{"compound": "cuprite cuprous oxide", "system": "As_i migration, q=-1", "method": "DFT-r2SCAN", "remark": "The lowest form's or the saddle's largest moves, in the smaller cell and then in HSE06, add up to over 0.8 Å, so HSE06's value is less sure", "migration barrier (in all three dimensions) [eV]": 0.75}
{"compound": "4H-silicon carbide", "system": "As_i migration, q=+3", "method": "DFT-r2SCAN", "migration barrier (within the (0 0 1) plane) [eV]": 2.30, "upper bound on the migration barrier (in all three dimensions) [eV]": 3.03}
{"compound": "wurtzite beryllium oxide", "system": "vacancy-assisted diffusion of substitutional N on O sites, q=-1", "method": "DFT-r2SCAN", "remark": "At the highest saddle the closed shell isn't the lowest electronic state; this method missed its lab check", "migration barrier (within the (0 0 1) plane) [eV]": 5.31}
{"compound": "ZrO2", "system": "Ru migration by the interstitial mechanism, monoclinic, charge +1, unpaired electrons: 1", "method": "RPA+ on HSE06's orbitals", "remark": "this method missed its lab check", "migration barrier (within the (1 0 0) plane) [eV]": 3.11}
{"compound": "rock-salt rubidium chloride", "system": "Rb vacancy hopping, q=-1", "method": "CCSD(T) embedded in RPA+", "migration barrier (one hop, over the shortest distance, 4.68 Å) [eV]": 0.68}
{"compound": "rutile germanium dioxide", "system": "Br_i migration, q=+1", "method": "DFT-HSE06", "migration barrier (along [0 0 1]) [eV]": 0.84}
{"compound": "diamond-cubic germanium", "system": "O_i migration, q=0", "method": "DFT-HSE06", "remark": "At the highest saddle the closed shell isn't the lowest electronic state", "migration barrier (in all three dimensions) [eV]": 2.25}
{"compound": "zinc-blende cadmium telluride", "system": "Si_i migration, q=0", "method": "DFT-HSE06", "migration barrier (in all three dimensions) [eV]": 0.46}
{"compound": "hexagonal lanthanum oxide", "system": "H_i migration, q=-1", "method": "DFT-r2SCAN", "migration barrier (within the (0 0 1) plane) [eV]": 1.24, "upper bound on the migration barrier (in all three dimensions) [eV]": 1.90}
{"compound": "Sc2O3", "system": "C migration by the interstitial mechanism, bixbyite, charge -2", "method": "RPA+ on HSE06's orbitals", "remark": "this method missed its lab check", "migration barrier (in all three dimensions) [eV]": 1.78}
{"compound": "ZnO", "system": "Na migration by the interstitial mechanism, wurtzite, charge +1", "method": "DFT-HSE06", "remark": "this method missed its lab check", "migration barrier (within the (0 0 1) plane) [eV]": 0.97}
{"compound": "zircon-type ZrSiO4", "system": "Fe_i migration, q=+3, unpaired electrons: 5", "method": "DFT-r2SCAN", "migration barrier (along [0 0 1]) [eV]": 0.34, "upper bound on the migration barrier (in all three dimensions) [eV]": 1.66}
{"compound": "ilmenite-type zinc metasilicate", "space_group": "R-3", "system": "Zn_i migration, ion charge: 2, path: the easiest", "method": "r2SCAN on a learned potential's paths", "remark": "The barrier in all three directions came out 0.06 eV below that of the easiest path, which can't be so. The two calculations each had a search of their own, and differ in their size corrections or in the hops that they took to DFT, so both are that unsure", "migration barrier [eV]": 1.85}
{"compound": "zinc-blende boron arsenide", "system": "vacancy-assisted diffusion of substitutional La on B sites, q=-3", "method": "DFT-r2SCAN", "migration barrier (in all three dimensions) [eV]": 3.19}
{"compound": "garnet YAG", "system": "Cu_i migration, q=+1", "method": "RPA+ on HSE06's orbitals", "remark": "this method missed its lab check", "migration barrier (in all three dimensions) [eV]": 0.46}
{"compound": "MgO", "system": "O migration by the vacancy mechanism, rock-salt, charge +2", "method": "RPA+ on r2SCAN's orbitals", "remark": "not checked against measurements", "migration barrier (one hop, over the shortest distance, 2.97 Å) [eV]": 2.21}